{"compound": "chalcopyrite-type CuPN2", "method": "the RPA on formation and cohesion (on r2SCAN's orbitals)", "random-phase-approximation (RPA) formation energy [eV/atom]": -0.21, "atomisation energy per atom within the random phase approximation (RPA) [eV/atom]": 4.24}
{"compound": "Hg2ZnSe2I2", "space_group": "C2, no. 5", "method": "the RPA on formation and cohesion (on r2SCAN's orbitals)", "random-phase-approximation (RPA) formation energy [eV/atom]": -0.45, "atomisation energy per atom within the random phase approximation (RPA) [eV/atom]": 1.73}
{"compound": "SrSiN2", "space_group": "P21/c", "method": "the RPA on formation and cohesion (on r2SCAN's orbitals)", "random-phase-approximation (RPA) formation energy [eV/atom]": -1.31, "atomisation energy per atom within the random phase approximation (RPA) [eV/atom]": 5.19}
{"compound": "La4Y2O9", "space_group": "C2/m", "method": "the RPA on formation and cohesion (on r2SCAN's orbitals)", "random-phase-approximation (RPA) formation energy [eV/atom]": -3.69}
{"compound": "Rh4Ga2P", "space_group": "P4/mmm, no. 123", "method": "the RPA on formation and cohesion (on r2SCAN's orbitals)", "random-phase-approximation (RPA) formation energy [eV/atom]": -0.59, "atomisation energy per atom within the random phase approximation (RPA) [eV/atom]": 5.08}
{"compound": "B5C2", "space_group": "C2, no. 5", "method": "the RPA on formation and cohesion (on r2SCAN's orbitals)", "random-phase-approximation (RPA) formation energy [eV/atom]": -0.08, "atomisation energy per atom within the random phase approximation (RPA) [eV/atom]": 6.11}
{"compound": "CuS2", "space_group": "Pnma", "method": "the RPA on formation and cohesion (on r2SCAN's orbitals)", "random-phase-approximation (RPA) formation energy [eV/atom]": -0.12, "atomisation energy per atom within the random phase approximation (RPA) [eV/atom]": 3.03}
{"compound": "Y2GaP", "space_group": "Cmcm, no. 63", "method": "the RPA on formation and cohesion (on r2SCAN's orbitals)", "random-phase-approximation (RPA) formation energy [eV/atom]": -1.28, "atomisation energy per atom within the random phase approximation (RPA) [eV/atom]": 4.94}
{"compound": "rock-salt lanthanum monoselenide", "method": "the RPA on formation and cohesion (on r2SCAN's orbitals)", "random-phase-approximation (RPA) formation energy [eV/atom]": -2.11, "expt.": "formation enthalpy = -398.5 kJ/mol (298.15 K, derived from measured atomisation enthalpy, Knudsen effusion mass spectrometry)"}
{"compound": "Y4Zr3O12", "space_group": "P-1", "method": "the RPA on formation and cohesion (on r2SCAN's orbitals)", "remark": "from hcp Zr", "random-phase-approximation (RPA) formation energy [eV/atom]": -3.85}
{"compound": "Ba2LaTaO6", "space_group": "C2/m, no. 12", "method": "the RPA on formation and cohesion (on r2SCAN's orbitals)", "random-phase-approximation (RPA) formation energy [eV/atom]": -3.35}
{"compound": "Ca4ScAsS4", "space_group": "I4/mmm", "method": "the RPA on formation and cohesion (on r2SCAN's orbitals)", "remark": "from grey As", "random-phase-approximation (RPA) formation energy [eV/atom]": -2.21}